{"compound": "manganese orthogermanate", "space_group": "Pnma", "method": "r2SCAN+U", "shear modulus [GPa]": 47, "Young's modulus [GPa]": 124}
{"compound": "V47CrGa15BC16", "space_group": "Pm", "method": "r²SCAN", "shear modulus [GPa]": 98, "Young's modulus [GPa]": 251}
{"compound": "Ho₂NaO₄Rb", "space_group": "P6̄m2", "method": "r²SCAN", "shear modulus [GPa]": 44, "Young's modulus [GPa]": 114}
{"compound": "Ba3InO", "space_group": "Pm-3m", "method": "r²SCAN", "shear modulus [GPa]": 17, "Young's modulus [GPa]": 43}
{"compound": "Li2Ba4Si4O12Te", "space_group": "I-42m", "method": "r²SCAN", "shear modulus [GPa]": 32, "Young's modulus [GPa]": 82}
{"compound": "nickel pyrovanadate", "space_group": "P2₁/c", "method": "r2SCAN+U", "shear modulus [GPa]": 58, "Young's modulus [GPa]": 150}
{"compound": "H6SiC2P2O6", "space_group": "R-3", "method": "r2SCAN+rVV10", "shear modulus [GPa]": 22, "Young's modulus [GPa]": 49}
{"compound": "B₆CP₆Si", "space_group": "R3m", "method": "r2SCAN+rVV10", "shear modulus [GPa]": 173, "Young's modulus [GPa]": 392}
{"compound": "CoIr₃Tc₆", "space_group": "P2₁/m", "method": "r²SCAN", "shear modulus [GPa]": 192, "Young's modulus [GPa]": 483}
{"compound": "Bi₄Li₂Te", "space_group": "R3̄m", "method": "r2SCAN+D4", "shear modulus [GPa]": 6, "Young's modulus [GPa]": 18}
{"compound": "C₈NaSb₂Ta₅Ti₄", "space_group": "R3̄m", "method": "r²SCAN", "shear modulus [GPa]": 98, "Young's modulus [GPa]": 249}
{"compound": "AlTe", "space_group": "P-3m1", "method": "r2SCAN+rVV10", "shear modulus [GPa]": 15, "Young's modulus [GPa]": 37}
{"compound": "F₄Ge₉Se₁₆", "space_group": "I4̄", "method": "r2SCAN+rVV10", "shear modulus [GPa]": 11, "Young's modulus [GPa]": 27}
{"compound": "Cr₄O₉Sb₂", "space_group": "C2/c", "method": "r2SCAN+U", "shear modulus [GPa]": 75, "Young's modulus [GPa]": 187}
{"compound": "Al7C3N3", "space_group": "P63mc", "method": "r²SCAN", "shear modulus [GPa]": 125, "Young's modulus [GPa]": 306}
{"compound": "MoO3", "space_group": "P63/m", "method": "r2SCAN+U+rVV10", "shear modulus [GPa]": 30, "Young's modulus [GPa]": 74}
{"compound": "OPb₃Zr₅", "space_group": "P6₃/mcm", "method": "r²SCAN", "shear modulus [GPa]": 49, "Young's modulus [GPa]": 129}
{"compound": "Sn3O4", "space_group": "P42/mbc", "method": "r²SCAN", "shear modulus [GPa]": 20, "Young's modulus [GPa]": 55}
{"compound": "AlMn₉", "space_group": "P2₁", "method": "r²SCAN", "shear modulus [GPa]": 66, "Young's modulus [GPa]": 153}
{"compound": "LiTiV2F15", "space_group": "R3c", "method": "r2SCAN+U+rVV10", "shear modulus [GPa]": 20, "Young's modulus [GPa]": 47}
{"compound": "Cs₂O₇Sc₄", "space_group": "C2/m", "method": "r2SCAN+rVV10", "shear modulus [GPa]": 45, "Young's modulus [GPa]": 116}
{"compound": "Ag₂AlZr₂", "space_group": "I4/mmm", "method": "r²SCAN", "shear modulus [GPa]": 44, "Young's modulus [GPa]": 116}
{"compound": "Be4Se3S", "space_group": "Pmn21", "method": "r²SCAN", "shear modulus [GPa]": 59, "Young's modulus [GPa]": 143}
{"compound": "Be₅N₄Ti", "space_group": "Pbcm", "method": "r²SCAN", "shear modulus [GPa]": 199, "Young's modulus [GPa]": 465}